Task: estimate the PET-MAD (a learned potential) result for O2 on (0001)-oriented rhenium strained by -4.9%, with an oxygen adlayer of 1/2 monolayer.
Answer: O2 dissociation barrier 0.00 eV and O2 dissociative adsorption energy -7.52 eV

Task: estimate the PET-MAD (a learned potential) result for O2 on (0001)-oriented osmium with an oxygen adlayer of 1/2 monolayer.
Answer: O2 dissociation barrier 0.00 eV and O2 dissociative adsorption energy -5.42 eV